First-principles data

Compound; Space group; System; Method; Calculated band gap [eV]
Sc₄Ti₄Si₃Ge; I4mm; -; DFT (r2SCAN); 0.00
ZrIr; Cmcm; -; AM05; 0.00
TaTiMo10; C2/m; -; hybrid DFT (HSE06); 0.00
CdSnAsSb; Cm; -; hybrid DFT (HSE06); 0.00
Hg₂GaAl; C2/m; on the lattice of Zn2GaAl; DFT (r2SCAN); 0.00
Ga₆SbAs₅; Cm; -; AM05; 0.21
KNa2LaI6; R3; +1.5% biaxial strain in the (0001) plane; DFT (LDA); 3.13
CsRb₂K₃TeS₂Se₃; P1; -; HISS; 2.23